Task: estimate the DFT (PBEsol) result for rhombohedral Ba2 I1 P1 (R3m, no. 160).
Answer: bulk modulus 28 GPa

Q: What does PET-OMat-S (machine-learned potential) give for orthorhombic Al1 Ga1 Ge2 Sr2 Zn4 (Amm2, no. 38)?
A: The bulk modulus is 51 GPa.